amorphous In-Zn oxide (In:Zn = 5:1), In atom (bonded to 5 O; 2.85 Å from the defect) at interstitial H (charge +1; as a hydroxyl; nearest metals Zn at 2.4 Å, In at 2.7 Å, In at 2.8 Å, In at 3.0 Å and In at 3.5 Å); DFT-r2SCAN (remark: not checked against measurements; a learned potential made the glass; without the cell's charged background, about 0.2 eV higher per unit of positive charge; with the core hole its sign may differ); initial-state In 1s binding-energy shift (relative to its element's mean in the defect-free film) -0.06 eV; initial-state In 1s binding-energy shift (relative to the same atom without the defect) 0.26 eV
ligand redistribution Al(CH₃)₂Cl(g) + SiH₂I₂(g) → Al(CH₃)ClI(g) + SiH₂ICH₃(g); PBE0-D3(BJ)//ωB97X-D3(BJ) (remark: not checked against measurements); activation enthalpy at 298 K (from separated reactants, singlet path) 67.4 kJ/mol
cleavage of the In–N bond by aqueous HF₂⁻ in the In(NH₂)₂(NH₃)-NHIn(NH₂)₂(NH₃) cluster model of InN, 3 additional explicit waters, etchant concentration 1 mol/L, via initial coordination of the entering group to the metal; PBE0-D3(BJ)/SMD//B3LYP-D4 (remark: this method missed its lab check; the change with temperature is unreliable; the metal has fewer neighbors than in many solids, so may react far more easily than its film; the metal may hold too few waters; ωB97M-V's barriers on metals are below measured ones; forms with a further bridge, which can be much lower, were left out); log10 of the Eyring rate per bond in s⁻¹ (80 °C, 1 mol/L of etchant) 5.1
reaction HfH(cyclo[CCHCHCHCH])(NH)* → HfH(NH)* + cyclo[CCHCHCHCH]* on Hf/N-terminated HfN(100); rev-vdW-DF2 (remark: this method missed its lab check; a much lower path may exist); activation barrier from the adsorbed reactant 2.27 eV